Computed values

formula	system	method	remark	result
reaction Mo(PhMe)* → Mo* + PhMe* on Mo(110)	-	optB88-vdW//rev-vdW-DF2	the same calculation in rev-vdW-DF2 missed its lab check	transition-state energy relative to the adsorbed reactant 0.32 eV
reaction Cu(hfac)2* → Cu(hfac)* + hfac* on Al-terminated θ-CuAl2(001) precovered with 15.9 Al per nm²	1.83 nm² cell, hfac: hexafluoroacetylacetonate	rev-vdW-DF2	this method missed its lab check on clean surfaces' barriers; it may split as it lands	transition-state energy relative to the adsorbed reactant 0.06 eV
cyclo[CCCH(O)CHCHCH](ads) → CHCHCHCCCHO(ads) on Ir(211)	-	RPBE//rev-vdW-DF2	-	transition-state energy relative to the adsorbed reactant 0.85 eV
transfer of the cyclic CCHCHCHCH ligand from adsorbed Ni(cyclo[CCHCHCHCH])(NO) to the Ni(111) surface, giving Ni(NO)* and cyclo[CCHCHCHCH]*	-	optB88-vdW//rev-vdW-DF2	the same calculation in rev-vdW-DF2 missed its lab check; a ligand is bound by another atom than usual; close to its periodic image, so may depend on the cell's size	transition-state energy relative to the adsorbed reactant 1.19 eV
CHNH* → CNH* + H* on Ru(0001)	-	RPBE//rev-vdW-DF2	-	transition-state energy relative to the adsorbed reactant 0.71 eV
reaction Co(iPr-amd)* → Co* + iPr-amd* on Co/Si-terminated CoSi2(110)	iPr-amd: N,N'-diisopropylacetamidinate	rev-vdW-DF2	this method missed its lab check	transition-state energy relative to the adsorbed reactant 0.38 eV
reaction Ni(tmeda)* → Ni* + tmeda* on Al/Ni-terminated NiAl(110)	tmeda: tetramethylethylenediamine	RPBE//rev-vdW-DF2	DFT didn't follow the whole path	transition-state energy relative to the adsorbed reactant 1.12 eV
CCHCHCCO(a) → CCHCHC(a) + CO(a) on the rhodium (211) surface	-	RPBE//rev-vdW-DF2	-	transition-state energy relative to the adsorbed reactant 0.66 eV
*C<sub>2</sub>H<sub>4</sub> → *CH<sub>2</sub>CH + *H on TaSi<sub>2</sub>(10-12) (Si-terminated)	-	optB88-vdW//rev-vdW-DF2	the same calculation in rev-vdW-DF2 missed its lab check	transition-state energy relative to the adsorbed reactant 0.74 eV; transition-state energy relative to the gas-phase reactant -0.26 eV
Sc(C<sub>2</sub>H<sub>5</sub>)I<sub>2</sub>* → Sc(C<sub>2</sub>H<sub>4</sub>)I<sub>2</sub>* + H* on Al/Sc-terminated Al<sub>3</sub>Sc(111)	-	rev-vdW-DF2	this method missed its lab check; the barrier may be too low, as DFT didn't follow the whole path	transition-state energy relative to the adsorbed reactant 0.77 eV
the reaction SiHF* → SiF* + H* on Co/Si-terminated CoSi(100)	-	optB88-vdW//rev-vdW-DF2	the same calculation in rev-vdW-DF2 missed its lab check	transition-state energy relative to the adsorbed reactant 0.21 eV
cleavage of surface-bound NH into adsorbed H and N atoms on the Al-terminated (110) facet of γ-TiAl	-	RPBE//rev-vdW-DF2	-	transition-state energy relative to the adsorbed reactant 0.98 eV
the reaction SiBr3* → SiBr2* + Br* on Si-terminated hexagonal MoSi2(10-11)	-	optB88-vdW//rev-vdW-DF2	the same calculation in rev-vdW-DF2 missed its lab check; the surface itself rearranges	transition-state energy relative to the adsorbed reactant 0.13 eV
elementary step *SiH<sub>2</sub> → *SiH + *H on the Si/Ti-terminated (131) facet of TiSi<sub>2</sub> (C54 structure, a < b < c)	-	optB88-vdW//rev-vdW-DF2	the same calculation in rev-vdW-DF2 missed its lab check	transition-state energy relative to the adsorbed reactant 0.34 eV
dissociation of adsorbed CH<sub>3</sub>CH<sub>2</sub>CH<sub>2</sub> into adsorbed CH<sub>3</sub>CHCH<sub>2</sub> and adsorbed H on the Ru/Si-terminated (110) surface of CsCl-type RuSi	-	r2SCAN+rVV10//rev-vdW-DF2	the same calculation in rev-vdW-DF2 missed its lab check	transition-state energy relative to the adsorbed reactant 0.76 eV
the reaction CH2CN* → CHCN* + H* on Si-terminated NiSi2(111)	-	rev-vdW-DF2	this method missed its lab check	transition-state energy relative to the adsorbed reactant 1.22 eV
*CH<sub>3</sub>CH<sub>2</sub>CH<sub>2</sub> → *CH<sub>3</sub>CHCH<sub>2</sub> + *H on Mo<sub>3</sub>Si(110) (Si-terminated)	-	optB88-vdW//rev-vdW-DF2	the same calculation in rev-vdW-DF2 missed its lab check	transition-state energy relative to the adsorbed reactant 1.18 eV
CH<sub>3</sub>N(CH)CH<sub>3</sub>* → CH<sub>3</sub>N(C)CH<sub>3</sub>* + H* on Al/Rh-terminated RhAl(110)	-	optB88-vdW//rev-vdW-DF2	the same calculation in rev-vdW-DF2 missed its lab check	transition-state energy relative to the adsorbed reactant 0.56 eV
the reaction TiHCl* → TiH* + Cl* on N/Ti-terminated TiN(100)	-	RPBE//rev-vdW-DF2	-	transition-state energy relative to the adsorbed reactant 1.55 eV
reaction RhF<sub>5</sub>(a) → RhF<sub>4</sub>(a) + F(a) on RhSi(011) in the MnP structure with Si termination (axes b < a < c)	-	optB88-vdW//rev-vdW-DF2	the same calculation in rev-vdW-DF2 missed its lab check; the saddle is mainly another motion than the bond's breaking; further bonds break past the saddle	transition-state energy relative to the adsorbed reactant 0.06 eV
AlH<sub>2</sub>Br* → AlHBr* + H* on W(110)	-	optB88-vdW//rev-vdW-DF2	the same calculation in rev-vdW-DF2 missed its lab check	transition-state energy relative to the adsorbed reactant 0.03 eV; transition-state energy relative to the gas-phase reactant -3.26 eV
Al(CH<sub>3</sub>CH(CH<sub>2</sub>)CH<sub>3</sub>)3F → Al(CH<sub>3</sub>CH(CH<sub>2</sub>)CH<sub>3</sub>)3 + F (all species adsorbed, Al<sub>3</sub>Ti(110), Al termination)	-	rev-vdW-DF2	this method missed its lab check; only an estimate, as no saddle converged	transition-state energy relative to the adsorbed reactant 0.79 eV
SiClCH3* fragmentation step giving CH3* + SiCl* on an Cu(111) slab	-	r2SCAN+rVV10//rev-vdW-DF2	the same calculation in rev-vdW-DF2 missed its lab check	transition-state energy relative to the adsorbed reactant 1.22 eV
the reaction Al(N(CH3)2)2(EtCp)* → Al(N(CH3)2)2* + (EtCp)* on Al/Co-terminated CoAl(110)	-	r2SCAN+rVV10//rev-vdW-DF2	the same calculation in rev-vdW-DF2 missed its lab check; the energy of spin polarization is rev-vdW-DF2's; the slab's lower magnetic state isn't used	transition-state energy relative to the adsorbed reactant 0.53 eV; transition-state energy relative to the gas-phase reactant -3.37 eV
reaction Ni(EtCp)* → Ni* + (EtCp)* on Ni-terminated δ-Ni2Si(100) (axes b < a < c)	-	optB88-vdW//rev-vdW-DF2	the same calculation in rev-vdW-DF2 missed its lab check	transition-state energy relative to the adsorbed reactant 0.71 eV
*Ta(CH<sub>3</sub>)<sub>2</sub>Cl<sub>2</sub> → *Ta(CH<sub>3</sub>)<sub>2</sub>Cl + *Cl on Al<sub>3</sub>Ta(110) (Al-terminated)	-	r2SCAN+rVV10//rev-vdW-DF2	the same calculation in rev-vdW-DF2 missed its lab check	transition-state energy relative to the adsorbed reactant 0.58 eV
CH<sub>2</sub>CH* → CH<sub>2</sub>C* + H* on Al/Ir-terminated IrAl(110)	-	rev-vdW-DF2	this method missed its lab check	transition-state energy relative to the adsorbed reactant 0.53 eV
the reaction W(CH3)* → W(CH2)* + H* on Si-terminated tetragonal WSi2(112)	-	RPBE//rev-vdW-DF2	the barrier may be too low, as DFT didn't follow the whole path	transition-state energy relative to the adsorbed reactant 0.91 eV
reaction CNH* → CN* + H* on Si-terminated ZrSi2(021) (axes c < a < b)	-	RPBE//rev-vdW-DF2	-	transition-state energy relative to the adsorbed reactant 0.54 eV
*NbI<sub>3</sub> → *NbI<sub>2</sub> + *I on NbSi<sub>2</sub>(10-12) (Si-terminated)	-	RPBE//rev-vdW-DF2	the surface itself rearranges	transition-state energy relative to the adsorbed reactant 0.17 eV
reaction Ti(CH2)* → Ti* + CH2* on Si-terminated TiSi(210) (axes b < c < a)	-	RPBE//rev-vdW-DF2	-	transition-state energy relative to the adsorbed reactant 0.53 eV